Simulation summary

reduced-density amorphous InGaZnO4 (ρ = 5.53 g cm⁻³), O atom (bonded to 1 In, 2 Ga and 1 Zn; 2.93 Å from the defect) at an O vacancy holding two H (charge 0; as two H on metals; the missing O was bonded to 1 In and 2 Ga; nearest metals Ga at 1.6 Å, In at 2.2 Å, Ga at 2.5 Å, Zn at 2.9 Å and Ga at 3.6 Å) / LAK on r2SCAN geometries (remark: such values missed their lab check; a learned potential made the glass) / ¹⁷O QCC (C_Q) 2.28 MHz